First-principles data

| Crystal | Space group | Case | Method | DOS near EF (about ±0.4 eV) [states/eV per atom] |
|---|---|---|---|---|
| tetragonal Mo-Pt-In compound MoPt₉In₂ | P4/mmm | neutral platinum monovacancy (site 2 of 4), cell size N_atoms = 24 | BEEF-vdW | 0.632 |